| crystal | symmetry | case | functional | result |
|---|---|---|---|---|
| zinc-blende InAs | No. 216 | Nb substitutional on In (Nb_In), 25% Nb | r2SCAN+SOC | net spin magnetisation per cell 1.932 μ_B; highest spin moment of any atom 1.308 μ_B; maximum absolute local orbital moment 0.042 μ_B |
| AuScOSe | No. 4 | - | HSE | calculated largest eigenvalue gap in the neighborhood of the Fermi level 2.152 eV; calculated energy of the lowest unoccupied state relative to the highest occupied state 2.152 eV |
| Ga2AlAs3 | Cc | (010) surface, 10.4 Å film | HSE | E_vac − E_VBM 5.5 eV |
| BaAs3 | P21/c | - | r²SCAN | calculated energy band gap 1.3 eV |